First-principles data

Compound; Symmetry; Case; Functional; Remark; Result
Ta2O5 (tantalum pentoxide); #65; under biaxial strain of +2% in the (100) plane, other dimensions fixed; PBEsol; -; "average nearest-neighbor distance 1.961 Å; shortest Ta–neighbor distance in the first coordination shell 1.926 Å; distance from Ta to its farthest first-shell neighbor 2.236 Å"
BaBrI; -; 2D sheet; PBEsol; -; "average nearest-neighbor distance 3.283 Å; thickness t measured between outermost atomic centres 3.292 Å; unit-cell parameter a 4.977 Å; average Ba-site bond length (6 nearest neighbors) 3.316 Å"
RuCu3Al8; #21; under biaxial strain of +2% in the (010) plane, other dimensions fixed; LDA; -; "average nearest-neighbor distance 2.529 Å; shortest Ru–neighbor distance in the first coordination shell 2.486 Å; distance from Ru to its farthest first-shell neighbor 2.554 Å"
AlB3P4; P-43m; +4.5% uniaxial strain along [111], other dimensions held; LDA; -; "average nearest-neighbor distance 2.051 Å; shortest Al–neighbor distance in the first coordination shell 2.236 Å; distance from Al to its farthest first-shell neighbor 2.267 Å"
TiMoCo4; P-6m2; +2.4% shear strain between [0001] and [1-100]; PBE; -; "average nearest-neighbor distance 2.433 Å; shortest Mo–neighbor distance in the first coordination shell 2.681 Å; distance from Mo to its farthest first-shell neighbor 2.908 Å"
Zn4SnSiO8; #216; shear strain of +1.2% between the [110] and [001] directions; r2SCAN; -; "average nearest-neighbor distance 1.876 Å; shortest O–neighbor distance in the first coordination shell 1.678 Å; distance from O to its farthest first-shell neighbor 2.041 Å"
Si5C4Ge; #8; under biaxial strain of +2.4% in the (001) plane, other dimensions fixed; PBEsol; -; "average nearest-neighbor distance 1.968 Å; shortest Ge–neighbor distance in the first coordination shell 2.313 Å; distance from Ge to its farthest first-shell neighbor 2.321 Å"
HfO2; Pca21; +2% biaxial strain in the (001) plane, other dimensions held; PBE; -; "average nearest-neighbor distance 2.077 Å; shortest Hf–neighbor distance in the first coordination shell 2.056 Å; distance from Hf to its farthest first-shell neighbor 2.406 Å"
SnMoS4; -; 2D sheet, in-plane strain: -1%, biaxial; PBE; -; "average nearest-neighbor distance 2.455 Å; thickness t measured between outermost atomic centres 3.146 Å; shortest Mo–neighbor distance in the first coordination shell 2.410 Å; distance from Mo to its farthest first-shell neighbor 2.433 Å"
Ge3Si3N8; #5; in the unit cell of Hf3Si3N8; PBEsol; -; "average nearest-neighbor distance 1.814 Å; average Ge-site bond length (4 nearest neighbors) 1.914 Å"
TaWO5; #38; under biaxial strain of +4.5% in the (100) plane, other dimensions fixed; PBEsol; -; "average nearest-neighbor distance 1.938 Å; shortest O–neighbor distance in the first coordination shell 1.846 Å; distance from O to its farthest first-shell neighbor 2.130 Å"
PtNiSi2; #26; under biaxial strain of +2.4% in the (010) plane, other dimensions fixed; PBE; -; "average nearest-neighbor distance 2.381 Å; shortest Ni–neighbor distance in the first coordination shell 2.361 Å; distance from Ni to its farthest first-shell neighbor 2.918 Å"
LiVI4; -; 2D sheet; LDA; not the ground state; "average nearest-neighbor distance 2.725 Å; thickness t measured between outermost atomic centres 3.187 Å; unit-cell parameter a 3.876 Å; b 6.912 Å; average V-site bond length (6 nearest neighbors) 2.717 Å"
VCl3 (vanadium(III) chloride); -; 2D sheet, in-plane strain: +2.4%, biaxial; PBE; -; "average nearest-neighbor distance 2.397 Å; thickness t measured between outermost atomic centres 2.702 Å; shortest Cl–neighbor distance in the first coordination shell 2.397 Å; distance from Cl to its farthest first-shell neighbor 2.397 Å"
layered LiTiO2; -; in the unit cell of LiGaO2; PBEsol; -; "average nearest-neighbor distance 2.057 Å; average Ti-site bond length (6 nearest neighbors) 2.044 Å"
NaLiAl2O4; #12; shear strain of +2.4% between the [001] and [010] directions; PBEsol; -; "average nearest-neighbor distance 1.979 Å; shortest Al–neighbor distance in the first coordination shell 1.892 Å; distance from Al to its farthest first-shell neighbor 1.974 Å"
TlCu4Se3; P4/mmm; -3% uniaxial strain along [001], other dimensions held; PBEsol; -; "average nearest-neighbor distance 2.521 Å; shortest Tl–neighbor distance in the first coordination shell 3.284 Å; distance from Tl to its farthest first-shell neighbor 3.284 Å"
beta-strontium disilicide; #141; under biaxial strain of +1.5% in the (001) plane, other dimensions fixed; PBEsol; -; "average nearest-neighbor distance 2.617 Å; shortest Si–neighbor distance in the first coordination shell 2.333 Å; distance from Si to its farthest first-shell neighbor 2.491 Å"
YRu2RhSi2; #65; shear strain of +2.25% between the [100] and [001] directions; PBEsol; -; "average nearest-neighbor distance 2.508 Å; shortest Si–neighbor distance in the first coordination shell 2.374 Å; distance from Si to its farthest first-shell neighbor 2.421 Å"
GaSe; -; sheet, +4% biaxial strain in its plane; PBEsol; -; "average nearest-neighbor distance 2.479 Å; thickness t measured between outermost atomic centres 4.669 Å; shortest Ga–neighbor distance in the first coordination shell 2.447 Å; distance from Ga to its farthest first-shell neighbor 2.512 Å"
VWN2; Pmm2; +2.4% biaxial strain in the (001) plane, other dimensions held; PBEsol; -; "average nearest-neighbor distance 2.134 Å; shortest V–neighbor distance in the first coordination shell 2.132 Å; distance from V to its farthest first-shell neighbor 2.150 Å"
Ta3Si5; #47; in the unit cell of Ta3Ge5; PBE; -; "average nearest-neighbor distance 2.653 Å; average Si-site bond length (8 nearest neighbors) 2.726 Å"
HfSn3S7Se; #156; in the unit cell of TiSn3S7Se; PBE+D3(BJ); -; "average nearest-neighbor distance 2.567 Å; average Hf-site bond length (6 nearest neighbors) 2.591 Å"
Ba2Ru2N3F3; #42; uniaxial [100] strain of +1.6%, laterally clamped; PBE; -; "average nearest-neighbor distance 2.229 Å; shortest Ru–neighbor distance in the first coordination shell 1.743 Å; distance from Ru to its farthest first-shell neighbor 1.859 Å"